amorphous In-Ga-Zn-O (In:Ga:Zn = 1:2:1), metal with a share of the trapped electrons at an O vacancy holding one H (charge -1; with two electrons trapped on metals)
functional: r²SCAN ΔSCF
remark: not checked against measurements; a learned potential made the glass; some sites may ionize in a larger cell; some sites aren't minima in HSE06; some sites include a lasting rearrangement of the glass; most sites are probably less stable than at charge +1
1σ of the Ga 2p CLS (N = 21 sites with Ga as that atom): 0.18 eV
1σ of the In 3d CLS (N = 22 sites with In as that atom): 0.27 eV